DFT results

| Compound | Space group | Case | Functional | Remark | Result |
|---|---|---|---|---|---|
| Na2InAlSn4 | P21 | temperature: 900, bands: hse06, carriers: electrons, doping: 19 | strained cells' stresses (r²SCAN+rVV10) | - | longitudinal modulus, as AMSET was given it 71 GPa |
| Nb2MoSe | P4/nmm | species: O2 | r²SCAN | - | energy given off on taking up O2 8.72 eV per molecule; mass that the first step takes up as O2 1.1 % |
| Tl2Ni3IrTe6 (thallium nickel iridium telluride) | P-3m1, #164 | - | HSE06, intrinsic part, bands filled at 300 K | - | spin Hall conductivity in HSE06 101 ħ/e S/cm; spin Hall conductivity in HSE06 with the spin along its own flow 29 ħ/e S/cm |
| Ta9Os8AuSn3Sb6 | P31m | (10-11) surface | r²SCAN | may be polar | surface energy 2.22 J/m2 |
| TlCuSe4 (thallium copper selenide) | P212121, #19 | temperature: 300 | Boltzmann equation in r²SCAN+rVV10 | - | mean lattice thermal conductivity in r2SCAN with dispersion forces at 300 K 0.40 W/(m K); lattice thermal conductivity in its worst direction at 300 K by the Boltzmann equation in r2SCAN 0.28 W/(m K); ratio of the best direction's lattice thermal conductivity to the worst's at 300 K by the Boltzmann equation in r2SCAN 2.18; mean width of the phonons, as a share of their frequency, at 300 K by the Boltzmann equation in r2SCAN 4.80 %; share of the lattice thermal conductivity that is tunnelling between modes at 300 K by the Boltzmann equation in r2SCAN 26.00 % |
| MgIr8Al7 intermetallic | R-3m, #166 | - | the Boltzmann equation for a metal (on r²SCAN's electron-phonon coupling, with PBEsol's spin-orbit correction) | - | mean free path of electrons at 300 K in r2SCAN, with any correction for spin-orbit coupling 139.6 nm; phonon-limited resistivity at 300 K in r2SCAN, with any correction for spin-orbit coupling 2.25 μΩ cm; resistivity at 300 K of a square wire 8 nm wide in r2SCAN, with any correction for spin-orbit coupling 34.1 μΩ cm; Drude lifetime of the electrons at 300 K 124.7 fs; ratio of the highest to the lowest resistivity by direction in r2SCAN, with any correction for spin-orbit coupling 1.21; phonon-limited resistivity at 300 K along the best direction in r2SCAN, with any correction for spin-orbit coupling 2.12 μΩ cm |
| Sc3ZnN (scandium zinc nitride) | Pm-3m, #221 | - | PBEsol | - | magnetic moment 0.00 μB/atom |
| ZrNb2SnH6 (zirconium niobium tin hydride) | I4/mmm, #139 | (107)-oriented surface | r²SCAN | - | surface energy 0.92 J/m2 |